Computed values

Formula, Symmetry, System, Theory, Remark, Result
NiI2* on Si-terminated NiSi2(111), -, -, rev-vdW-DF2, -, smallest bond length between Ni of the adsorbate and Si of the surface 2.33 angstrom; nearest-neighbour distance from adsorbate Ni to surface Ni 2.49 angstrom; smallest bond length between I of the adsorbate and Si of the surface 2.64 angstrom; largest Ni-I bond length inside the adsorbate 2.59 angstrom
BuPO3H2 adsorbed on amorphous SiO2 with 4.1 F per nm², -, "molecular adsorbate, areal density 0.69 nm⁻²", ωB97M-V//r2SCAN+rVV10, "not checked against measurements; one small patch, and a learned potential made the glass; the surface is metastable, as it has a lower form", "electronic adsorption energy ΔE_ads, exothermic negative -1.44 eV"
IrSi, Pnma, "O migration by the interstitial mechanism, in the slowest direction, along [100]", r2SCAN+rVV10 + harmonic transition-state theory on rescaled r2SCAN geometries and vibrations, "not checked against measurements; one hop wasn't confirmed by a DFT saddle, so a barrier may be higher; most of the impurity would be trapped at vacancies, so a measured diffusivity would be lower", "common logarithm of the diffusion constant in m² s⁻¹ at 100 °C -21.3; common logarithm of the diffusion constant in m² s⁻¹ at 400 °C -14.6; common logarithm of the diffusion constant in m² s⁻¹ at 800 °C -11.5; effective activation energy of diffusivity, −k_B d(ln D)/d(1/T), at 400 °C 1.10 eV; log₁₀ of the diffusivity prefactor in m²/s at 400 °C -6.4"
hafnium carbide HfC, "Fm-3m, cubic", "Cu solute, chemical potentials bounded by the elemental phases or spontaneous vacancy formation, competing compounds not considered", RPBE on r2SCAN geometries, the same calculation in r2SCAN missed its lab check; this route is in doubt, "Hf-rich equilibrium activation enthalpy of diffusion via V_Hf, with its most stable site as the zero of energy 13.15 eV; activation energy for Hf-vacancy-mediated diffusion at equilibrium under C-rich conditions, referenced to the most stable site 9.79 eV"
dissociation of adsorbed SiHF3 into adsorbed SiHF2 and an adsorbed F atom on Ni-terminated δ-Ni2Si(100) (axes b < a < c), -, -, r2SCAN+rVV10//rev-vdW-DF2, not checked against measurements, reaction energy with each species adsorbed separately 0.31 eV
an isolated pair of neutral Ga and Te atoms, -, "lowest electronic state found, relative to the separate atoms", scalar-relativistic PBE0, not checked against measurements; the basis may hold a barely bound electron too tightly, interaction energy at a separation of 0.4 Å 4619.5 eV
amorphous InGaZnO4 (cooled at 3 K/ps), -, "O atom (bonded to 2 Ga and 1 Zn; 3.17 Å from the defect) at an O vacancy (charge 0; the missing O was bonded to 1 In, 1 Ga and 2 Zn; nearest metals Ga at 1.7 Å, Zn at 1.7 Å, In at 2.6 Å, Zn at 2.8 Å and Ga at 3.7 Å)", r²SCAN, such values missed their lab check; a learned potential made the glass, C_Q(¹⁷O) 4.76 MHz; electric field gradient asymmetry parameter 0.41
"near-interface V_O at Si(001)/SiO2, interface model 2", -, "5.2 Å deep in the a-SiO2 layer measured from interface 1, bonded to 2 Si", HSE, one site in one model; shallow levels aren't counted, most stable charge state over the full Si bandgap 0.00 e
gas-phase dissociative electron attachment e⁻ + Sn(OH)(Me-amd) → Sn(Me-amd)⁻ (rearranged) + OH, -, "Me-amd: N,N'-dimethylacetamidinato", r2SCAN-D4//ωB97X-D3(BJ), not checked against measurements; a ground state's spin is unsure, thermodynamic threshold energy at 0 K 3.64 eV
non-crystalline In–Ga–Zn oxide with [In]:[Ga]:[Zn] = 1:3:2, -, "O atom (neighbours Ga at 1.82 Å (which has 4 O), Ga at 1.83 Å (4 O), Zn at 2.11 Å (4 O)), pristine, quenched model 2", r²SCAN, not checked against measurements; a learned potential made the glass, initial-state contribution to the O 1s binding energy shift from the average over O atoms in the defect-free film -0.15 eV
zinc-blende SiGe, -, "point defect V_Si, an ordered alloy, charge -1, spin 3/2, about Td symmetry, nucleus: Si with 4 Ge at 2.40 to 2.41 Å, 6.17 Å from the atom with the most spin, mean of 12 alike", PBEsol on HSE06 geometries, -, spin density integrated over the atom's Voronoi cell 0.018 electrons
the reaction Mo(NH)* → Mo* + NH* on Mo/N-terminated β-Mo2N(001), -, -, harmonic transition-state theory on rev-vdW-DF2, "this method missed its lab check on barriers; the saddle has no imaginary mode on a rigid slab; the barrier may be too low, as DFT didn't follow the whole path", log10 of the reverse reaction rate per site in s⁻¹ at unit coverages and 300 °C 5.0
clean Mo(110) single-crystal surface, -, "ordered monolayer of the carboxylic acid C13H26O2 (R-COOH → RCOO* + ½ H2, R = dodecyl), 4.77 molecules per square nanometre, with 1 in the computational cell", optB88-vdW on rev-vdW-DF2 geometries, not checked against measurements; noisy by about 0.05 eV, work function of the bare surface 4.85 eV
face-centered cubic Al, -, "V_Al–Mn_Al center, in the energetically most favorable arrangement on its migration route", r²SCAN, a rival form or path lies close; the same calculation in PBEsol missed its lab check, "lowest principal elastic dipole moment (positive sign: defect expands the lattice) -4.7 eV; median of the three elastic dipole tensor eigenvalues (positive when the crystal tends to expand) -4.6 eV; highest principal component of the elastic dipole tensor, P_max (positive for expansion of the host) -4.6 eV"
AbC AcB-stacked antiparallel heterobilayer of PtS2 on HfS2, -, "stacking listed bottom to top, anions in uppercase, layers strained to a common in-plane lattice constant", HSE06 on r2SCAN+rVV10 geometries, not checked against measurements, "E_VBM relative to the top-surface vacuum level, at k = Γ + 0.25(K − Γ) -6.865 eV; fraction of the VBM state localized on layer 1 from the bottom 25 %; fraction of the VBM state localized on layer 2 from the bottom 75 %; energy of the conduction band bottom at M with the top-side vacuum level set to zero -5.059 eV; layer-resolved CBM weight (layer 1, numbered bottom to top) 99 %; layer-resolved CBM weight (layer 2, numbered bottom to top) 1 %"
fluorinated monoclinic HfO2(-111) surface (18.3 F/nm²), -, "surface F atom (bonded to Hf; 0.5 Å below the adsorbate-free surface's top heavy atom) beside intact adsorbed Mo(CO)6, areal coverage of 0.76 per square nanometer", r2SCAN+rVV10, "the surface is metastable, as it has a lower form; a bond of the surface opens", F-Hf bond distance 1.91 angstrom
the product complex of the gas-phase silylation Cu(hfac)(vtms) + SiH4 → Cu(SiH3)(vtms) + Hhfac, -, "singlet; Hhfac: hexafluoroacetylacetone (enol), hfac: hexafluoroacetylacetonate, vtms: vinyltrimethylsilane, SiC5H12", r2SCAN-D4//ωB97X-D3(BJ), not checked against measurements, enthalpy at 298 K with respect to the infinitely separated reactants 126.5 kJ/mol
N_S substitutional impurity in free-standing monolayer SnS with a puckered honeycomb lattice, -, -, r2SCAN+rVV10, "a lower bound, as the guest's own compounds aren't counted; not checked against measurements", "E_f (q = 0, Sn-rich, μ_N from N2 gas) 1.78 eV; E_f (q = 0, S-rich, μ_N from N2 gas) 2.55 eV"
SiHOC(CH3)(CHC(CH3)(O)) on Rh(111), -, -, RPBE//rev-vdW-DF2, the same calculation in rev-vdW-DF2 missed its lab check, "formation energy with CH4(g), H2O(g), SiH4(g) and H2(g) as reference species 5.07 eV"
Si(CH3)(OSiH3)3 + S(O)2(OH)(OOH) reaction yielding Si(OCH3)(OSiH3)3 + H2SO4 in water, -, "purely implicit solvation in pure water, undissociated molecules at 1 M", PBE0-D3(BJ)/SMD//B3LYP-D4, checked against only a few measurements, ΔG at 25 °C -337.8 kJ/mol
Ag, "Fm-3m, cubic", Cu substituting for Ag at the unstable stacking fault for 1/6[11-2] slip on (111), r²SCAN, -, "QTAIM charge of Cu in the site adjacent to the fault plane 0.11 e; distance between copper and its closest atom, for Cu on the site nearest the fault plane 2.778 angstrom; copper Bader net charge away from the fault (bulk-like site) 0.12 e; shortest bond length of Cu in the bulk-like region away from the fault 2.852 angstrom; relaxation volume Ω_rel in the bulk-like region distant from the fault -5.3 Å3"
clean (110) facet of W, -, "reaction HfCp(NMe2)3 → C11H22HfN3* + H* (by C-H scission; HfCp(NMe2)3 = (cyclopentadienyl)tris(dimethylamido)hafnium) at a full inhibitor layer of 1,3-dimethylimidazol-2-ylidene (bound by IMe → C5H7N2* + ½ H2; 3.4 per nm²), less one molecule per cell,, cell footprint 1.48 nm², gas pressure set to 10 Pa", transition-state theory on rev-vdW-DF2//r2SCAN+rVV10, not checked against measurements; assumes that the H is carried off; its electronic state is in doubt; with estimated vibrations, "log10 of the net rate per site in s⁻¹ at 150 °C, ignoring competing reactions -0.9; log10 of the net rate per site in s⁻¹ at 250 °C, ignoring competing reactions -2.1; log10 of the net rate per site in s⁻¹ at 350 °C, ignoring competing reactions -2.9"
"SiMe2(NMe2)2 adsorbed on a free monolayer of MoS2, with one top S in 16 missing", -, "molecular adsorbate, areal density 0.72 nm⁻²", ωB97M-V//r2SCAN+rVV10, not checked against measurements, "electronic adsorption energy ΔE_ads, exothermic negative -0.76 eV"
a 2-atom Mo cluster on bare α-MoO3(010), -, "lowest form found, unreacted with the surface", rev-vdW-DF2, the same calculation in r2SCAN+rVV10 missed its lab check, cluster binding energy per atom vs. separated adatoms on the surface (positive = bound) 0.62 eV; ΔE for detaching one adatom to infinite separation on the surface 1.24 eV; E_form per atom (vs. bulk metal) 0.71 eV; E_b = (E_slab + n E_atom − E_cluster/slab)/n 6.05 eV